Ir3Ni3Ti2 (space group Pmmm, #47); r²SCAN+rVV10; computed band gap: 0.00 eV
MnZnCa3O6 (space group R-3c, #167); r²SCAN+rVV10; computed band gap: 3.00 eV
Co4Zn2GaGe (space group R-3m), (11-20) surface; DFT-r2SCAN; adsorption energy of H by r2SCAN: -0.62 eV; adsorption energy of N by r2SCAN: -0.23 eV; adsorption energy of H less that of N by r2SCAN: -0.39 eV
InLa2Te (space group Cmcm, #63), (010) facet; r²SCAN+rVV10; work function: 3.31 eV
Cu4USi2 (space group Cmmm, #65); DFT-r2SCAN; largest atomic moment: 2.28 μB; magnetisation: 0.00 T; size of the spin polarisation at Fermi level: 0.00 %; lead of parallel spins over the best other order: -50 meV per magnetic atom
GaHoO3 (space group Pnma, #62); DD-r²SCANH (remark: 4f levels left out); computed band gap: 6.95 eV
delta-Ga3Ni5; DFT-r2SCAN; density: 9.07 g/cm³; energy above competing phases: -2 meV/atom; cohesive energy: 4.31 eV/atom; states at Fermi level: 0.48 per eV per atom
Ga2Sr3O6 (space group I4/mmm, #139); DFT-HSE06; computed band gap: 2.89 eV